r²SCAN gives ordered Mg0.25Zn0.75 (space group P63/mmc, #194) a formation energy per atom of -0.08 eV atom⁻¹.

r²SCAN gives GdPd2O4 (space group I41/a) a formation energy per atom of -1.76 eV atom⁻¹.

r2SCAN+U predicts that Mn3O4F2 (space group P21/c, #14) has a formation energy per atom of -2.15 eV atom⁻¹.

r²SCAN predicts that La4AlSn3 (space group Pmm2, #25) has a formation energy per atom of -0.82 eV atom⁻¹.